Computed values

## initially bare Al(111), after adsorbing 4.8 Cl per nm², reaction HCl(g) → Cl(surface) + 1/2 H2(g), 0.83 nm² cell
RPBE//r²SCAN+rVV10 results
remark: r2SCAN+rVV10 missed its lab check; a rebuilt layer, which a real surface needn't reach
avg. reaction energy, zero to current coverage: -0.99 eV

## HF/fluorinated α-Al₂O₃(0001), θ(HF) = 1.5 nm⁻², bridging F before adsorption 15.3 nm⁻², reaction HF(g) → HF(surface, split or whole), A = 1.37 nm² per surface cell
RPBE//r²SCAN+rVV10 results
remark: not checked against measurements; a rebuilt layer, which a real surface needn't reach
avg. reaction energy, zero to current coverage: -0.37 eV
avg. reaction energy, initial coverage 0.7 nm⁻², final coverage as stated: -0.79 eV

## NiAl(110) surface carrying 26.0 adsorbed oxygen atoms per nm², with no adsorbates beforehand, reaction H2O(g) → O(surface) + H2(g), A = 0.92 nm² per surface cell
rev-vdW-DF2//r²SCAN+rVV10 results
remark: r2SCAN+rVV10 missed its lab check; a rebuilt layer, which a real surface needn't reach
avg. reaction energy, zero to current coverage: -1.52 eV

## Cu(110) + 16.7 H/nm² (adsorbed on the bare surface), reaction 1/2 H2(g) → H(surface), A = 0.72 nm² per surface cell
r²SCAN+rVV10 results
remark: this method missed its lab check; a rebuilt layer, which a real surface needn't reach
avg. reaction energy, zero to current coverage: -0.22 eV
avg. reaction energy, initial coverage 11.2 nm⁻², final coverage as stated: -0.03 eV

## fluorinated wurtzite ZnO(0001) surface with an initial bridging F coverage of 5.6 nm⁻² and 1.8 O atoms per nm² each replaced by 2 F atoms, reaction O(surface) + F2(g) → 2 F(surface) + 1/2 O2(g), A = 1.08 nm² per surface cell
rev-vdW-DF2//r²SCAN+rVV10 results
remark: not checked against measurements; a rebuilt layer, which a real surface needn't reach; the polar slab has an unscreened field
avg. reaction energy, zero to current coverage: -4.50 eV

## initially bare TiN(100), after replacing 11.2 N per nm² by 2 O each, reaction N(surface) + 2 H2O(g) → 2 O(surface) + NH3(g) + 1/2 H2(g), 0.71 nm² cell
RPBE//r²SCAN+rVV10 results
remark: not checked against measurements; a rebuilt layer, which a real surface needn't reach
avg. reaction energy, zero to current coverage: -1.87 eV
avg. reaction energy, initial coverage 8.4 nm⁻², final coverage as stated: -1.67 eV

## AlN(10-10), with one NH2 on each top Al and one H on each top N, after replacing 6.5 NH2 per nm² by Cl, reaction NH2(surface) + 1/2 Cl2(g) → Cl(surface) + 1/2 N2(g) + H2(g), 0.93 nm² cell
HSE06//r²SCAN+rVV10 results
remark: not checked against measurements
avg. reaction energy, zero to current coverage: -0.67 eV

## initially bare monoclinic HfO2(-111), after replacing 1.5 O per nm² by 2 Cl each, reaction O(surface) + 2 HCl(g) → 2 Cl(surface) + H2O(g), 1.31 nm² cell
r²SCAN+rVV10 results
remark: not checked against measurements
avg. reaction energy, zero to current coverage: -2.33 eV
avg. reaction energy, initial coverage 0.8 nm⁻², final coverage as stated: -2.24 eV